First-principles data

[RPBE//rev-vdW-DF2] the reaction CH3CH(CH3)OH* → CH3CH(CH3)O* + H* on Rh(111) precovered with 1.9 acac per nm², 1.57 nm² cell, acac: acetylacetonate (remark: the barrier may be too high, as the path starts above the reactants' lowest state; the clean surface's cell may differ in width): ΔE_a,app (covered − clean), with gas-phase reference states = 0.48 eV
[r2SCAN+rVV10//rev-vdW-DF2] surface reaction H2O_ads → OH_ads + H_ads on Mo(321) with 1.2 × 10¹⁴ cm⁻² of preadsorbed C6H6, periodic surface cell of 1.67 square nanometres (remark: the same calculation in rev-vdW-DF2 missed its lab check on clean surfaces' barriers; the clean surface's cell may differ in width): ΔE_a,app (covered − clean), with gas-phase reference states = 0.03 eV